DFT results

Formula & Symmetry & System & Method & Remark & Result \\
\hline
orthorhombic barium magnesium oxide (BaMg2O3) & Immm & hole transport & HSE06 + spin-orbit coupling & - & thermoelectric power at 900 K and a carrier density of 1e+18 cm⁻³ 789 μV/K; thermoelectric power at 900 K and a carrier density of 1e+19 cm⁻³ 592 μV/K; thermoelectric power at 900 K and a carrier density of 1e+20 cm⁻³ 399 μV/K; thermoelectric power at 900 K and a carrier density of 1e+21 cm⁻³ 236 μV/K \\
monoclinic CdSeO4·H2O & P21/c & hole transport & HSE06 + spin-orbit coupling & - & thermoelectric power at 900 K and a carrier density of 1e+18 cm⁻³ 777 μV/K; thermoelectric power at 900 K and a carrier density of 1e+19 cm⁻³ 578 μV/K; thermoelectric power at 900 K and a carrier density of 1e+20 cm⁻³ 381 μV/K; thermoelectric power at 900 K and a carrier density of 1e+21 cm⁻³ 189 μV/K \\
orthorhombic strontium imide (SrNH) & Pnma & n-type conduction & r2SCAN + spin-orbit coupling & - & thermoelectric power at 900 K and a carrier density of 1e+18 cm⁻³ -674 μV/K; thermoelectric power at 900 K and a carrier density of 1e+19 cm⁻³ -476 μV/K; thermoelectric power at 900 K and a carrier density of 1e+20 cm⁻³ -282 μV/K; thermoelectric power at 900 K and a carrier density of 1e+21 cm⁻³ -115 μV/K \\
δ1-lithium zinc phosphate & - & hole transport & HSE06 + spin-orbit coupling & - & thermoelectric power at 900 K and a carrier density of 1e+18 cm⁻³ 835 μV/K; thermoelectric power at 900 K and a carrier density of 1e+19 cm⁻³ 637 μV/K; thermoelectric power at 900 K and a carrier density of 1e+20 cm⁻³ 439 μV/K; thermoelectric power at 900 K and a carrier density of 1e+21 cm⁻³ 241 μV/K \\
monoclinic AsAuO3 & C2/m & n-type conduction & r2SCAN + spin-orbit coupling & The undoped crystal's own electrons and holes change the coefficient by 10 μV/K or more up to 10²⁰ per cm³ at 300 K, up to 10²⁰ at 600 K and up to 10²⁰ at 900 K, and the second set's often at heavier doping and lower temperature too. Those values hang on the overlap, and on giving electrons and holes the same relaxation time. r2SCAN can close a real gap. HSE06 gives these bands a gap of 0.30 eV & thermoelectric power at 900 K and a carrier density of 1e+18 cm⁻³ -21 μV/K; thermoelectric power at 900 K and a carrier density of 1e+19 cm⁻³ -24 μV/K; thermoelectric power at 900 K and a carrier density of 1e+20 cm⁻³ -50 μV/K; thermoelectric power at 900 K and a carrier density of 1e+21 cm⁻³ -54 μV/K \\
monoclinic P3SbSr6 & P21/m & hole transport & r2SCAN + spin-orbit coupling & The undoped crystal's own electrons and holes change the coefficient by 10 μV/K or more up to 10¹⁸ per cm³ at 900 K, and the second set's often at heavier doping and lower temperature too. Those values hang on the gap, and on giving electrons and holes the same relaxation time. r2SCAN usually makes a gap too narrow. HSE06 gives these bands a gap of 1.28 eV & thermoelectric power at 900 K and a carrier density of 1e+18 cm⁻³ 615 μV/K; thermoelectric power at 900 K and a carrier density of 1e+19 cm⁻³ 447 μV/K; thermoelectric power at 900 K and a carrier density of 1e+20 cm⁻³ 247 μV/K; thermoelectric power at 900 K and a carrier density of 1e+21 cm⁻³ 28 μV/K \\
monoclinic strontium thiocyanate (Sr(SCN)2) & C2/c & n-type conduction & HSE06 + spin-orbit coupling & - & thermoelectric power at 900 K and a carrier density of 1e+18 cm⁻³ -790 μV/K; thermoelectric power at 900 K and a carrier density of 1e+19 cm⁻³ -592 μV/K; thermoelectric power at 900 K and a carrier density of 1e+20 cm⁻³ -394 μV/K; thermoelectric power at 900 K and a carrier density of 1e+21 cm⁻³ -193 μV/K \\
anti-CdCl2-type cesium oxide & - & hole transport & HSE06 + spin-orbit coupling & - & thermoelectric power at 900 K and a carrier density of 1e+18 cm⁻³ 861 μV/K; thermoelectric power at 900 K and a carrier density of 1e+19 cm⁻³ 662 μV/K; thermoelectric power at 900 K and a carrier density of 1e+20 cm⁻³ 464 μV/K; thermoelectric power at 900 K and a carrier density of 1e+21 cm⁻³ 269 μV/K \\
SrBiGaO5 & C2/c & electrons & r2SCAN + spin-orbit coupling & - & thermoelectric power at 900 K and a carrier density of 1e+18 cm⁻³ -518 μV/K; thermoelectric power at 900 K and a carrier density of 1e+19 cm⁻³ -322 μV/K; thermoelectric power at 900 K and a carrier density of 1e+20 cm⁻³ -146 μV/K \\
tetragonal ClPrTe & P4/nmm & hole transport & HSE06 & - & thermoelectric power at 900 K and a carrier density of 1e+18 cm⁻³ 614 μV/K; thermoelectric power at 900 K and a carrier density of 1e+19 cm⁻³ 444 μV/K; thermoelectric power at 900 K and a carrier density of 1e+20 cm⁻³ 250 μV/K; thermoelectric power at 900 K and a carrier density of 1e+21 cm⁻³ 101 μV/K \\
cubic rubidium sodium rhodium fluoride (Rb2NaRhF6) & Fm-3m & hole transport & r2SCAN + spin-orbit coupling & The holes are so heavy that they may hop rather than move in bands, which the calculation assumes & thermoelectric power at 900 K and a carrier density of 1e+18 cm⁻³ 860 μV/K; thermoelectric power at 900 K and a carrier density of 1e+19 cm⁻³ 662 μV/K; thermoelectric power at 900 K and a carrier density of 1e+20 cm⁻³ 464 μV/K; thermoelectric power at 900 K and a carrier density of 1e+21 cm⁻³ 264 μV/K \\
Sr2ZnSbP & Cmc21 & holes & HSE06 + spin-orbit coupling & - & thermoelectric power at 900 K and a carrier density of 1e+18 cm⁻³ 289 μV/K; thermoelectric power at 900 K and a carrier density of 1e+19 cm⁻³ 296 μV/K; thermoelectric power at 900 K and a carrier density of 1e+20 cm⁻³ 134 μV/K \\
La4Ga2O9 & P21/c & holes & r2SCAN + spin-orbit coupling & The holes are so heavy that they may hop rather than move in bands, which the calculation assumes & thermoelectric power at 900 K and a carrier density of 1e+18 cm⁻³ 854 μV/K; thermoelectric power at 900 K and a carrier density of 1e+19 cm⁻³ 655 μV/K; thermoelectric power at 900 K and a carrier density of 1e+20 cm⁻³ 457 μV/K; thermoelectric power at 900 K and a carrier density of 1e+21 cm⁻³ 258 μV/K \\
monoclinic magnesium indium fluoride (Mg3In2F8) & C2/m & hole transport & HSE06 + spin-orbit coupling & - & thermoelectric power at 900 K and a carrier density of 1e+18 cm⁻³ 701 μV/K; thermoelectric power at 900 K and a carrier density of 1e+19 cm⁻³ 503 μV/K; thermoelectric power at 900 K and a carrier density of 1e+20 cm⁻³ 306 μV/K; thermoelectric power at 900 K and a carrier density of 1e+21 cm⁻³ 119 μV/K \\
monoclinic Nb2NiS4Se2 & C2/m & hole transport & r2SCAN + spin-orbit coupling & The undoped crystal's own electrons and holes change the coefficient by 10 μV/K or more up to 10²¹ per cm³ at 300 K, up to 10²¹ at 600 K and up to 10²¹ at 900 K, and the second set's often at heavier doping and lower temperature too. Those values, of which some even have their sign reversed, hang on the overlap, and on giving electrons and holes the same relaxation time. r2SCAN can close a real gap. HSE06 gives these bands no gap & thermoelectric power at 900 K and a carrier density of 1e+18 cm⁻³ -17 μV/K; thermoelectric power at 900 K and a carrier density of 1e+19 cm⁻³ -17 μV/K; thermoelectric power at 900 K and a carrier density of 1e+20 cm⁻³ -18 μV/K; thermoelectric power at 900 K and a carrier density of 1e+21 cm⁻³ -25 μV/K \\
monoclinic FO4PZr & C2/c & hole transport & r2SCAN + spin-orbit coupling & The holes are so heavy that they may hop rather than move in bands, which the calculation assumes & thermoelectric power at 900 K and a carrier density of 1e+18 cm⁻³ 874 μV/K; thermoelectric power at 900 K and a carrier density of 1e+19 cm⁻³ 676 μV/K; thermoelectric power at 900 K and a carrier density of 1e+20 cm⁻³ 478 μV/K; thermoelectric power at 900 K and a carrier density of 1e+21 cm⁻³ 280 μV/K \\
O3-NaScO2 & R-3m & electrons & HSE06 + spin-orbit coupling & - & thermoelectric power at 900 K and a carrier density of 1e+18 cm⁻³ -760 μV/K; thermoelectric power at 900 K and a carrier density of 1e+19 cm⁻³ -562 μV/K; thermoelectric power at 900 K and a carrier density of 1e+20 cm⁻³ -366 μV/K; thermoelectric power at 900 K and a carrier density of 1e+21 cm⁻³ -181 μV/K \\
tetragonal GeH2O4Sr & I-42d & n-type conduction & r2SCAN + spin-orbit coupling & - & thermoelectric power at 900 K and a carrier density of 1e+18 cm⁻³ -529 μV/K; thermoelectric power at 900 K and a carrier density of 1e+19 cm⁻³ -332 μV/K; thermoelectric power at 900 K and a carrier density of 1e+20 cm⁻³ -151 μV/K \\
orthorhombic magnesium osmium boride (MgOs3B4) & Cmcm & hole transport & HSE06 + spin-orbit coupling & - & thermoelectric power at 900 K and a carrier density of 1e+18 cm⁻³ -3 μV/K; thermoelectric power at 900 K and a carrier density of 1e+19 cm⁻³ -4 μV/K; thermoelectric power at 900 K and a carrier density of 1e+20 cm⁻³ -4 μV/K; thermoelectric power at 900 K and a carrier density of 1e+21 cm⁻³ -9 μV/K \\
PbV2O6 & C2/m & electrons & r2SCAN + spin-orbit coupling & The electrons are so heavy that they may hop rather than move in bands, which the calculation assumes & thermoelectric power at 900 K and a carrier density of 1e+18 cm⁻³ -860 μV/K; thermoelectric power at 900 K and a carrier density of 1e+19 cm⁻³ -662 μV/K; thermoelectric power at 900 K and a carrier density of 1e+20 cm⁻³ -463 μV/K; thermoelectric power at 900 K and a carrier density of 1e+21 cm⁻³ -262 μV/K \\
Tl3VS4 & I-43m & electrons & r2SCAN + spin-orbit coupling & - & thermoelectric power at 900 K and a carrier density of 1e+18 cm⁻³ -823 μV/K; thermoelectric power at 900 K and a carrier density of 1e+19 cm⁻³ -624 μV/K; thermoelectric power at 900 K and a carrier density of 1e+20 cm⁻³ -426 μV/K; thermoelectric power at 900 K and a carrier density of 1e+21 cm⁻³ -228 μV/K \\
CdBeTe2 & I-42d & holes & HSE06 + spin-orbit coupling & - & thermoelectric power at 900 K and a carrier density of 1e+18 cm⁻³ 614 μV/K; thermoelectric power at 900 K and a carrier density of 1e+19 cm⁻³ 416 μV/K; thermoelectric power at 900 K and a carrier density of 1e+20 cm⁻³ 228 μV/K; thermoelectric power at 900 K and a carrier density of 1e+21 cm⁻³ 87 μV/K \\
monoclinic BaH2O4Sn2 & P21/m & n-type conduction & HSE06 + spin-orbit coupling & - & thermoelectric power at 900 K and a carrier density of 1e+18 cm⁻³ -679 μV/K; thermoelectric power at 900 K and a carrier density of 1e+19 cm⁻³ -481 μV/K; thermoelectric power at 900 K and a carrier density of 1e+20 cm⁻³ -287 μV/K; thermoelectric power at 900 K and a carrier density of 1e+21 cm⁻³ -122 μV/K \\
tetragonal N11Si6Y3 & P4bm & hole transport & HSE06 + spin-orbit coupling & - & thermoelectric power at 900 K and a carrier density of 1e+18 cm⁻³ 694 μV/K; thermoelectric power at 900 K and a carrier density of 1e+19 cm⁻³ 496 μV/K; thermoelectric power at 900 K and a carrier density of 1e+20 cm⁻³ 299 μV/K; thermoelectric power at 900 K and a carrier density of 1e+21 cm⁻³ 107 μV/K \\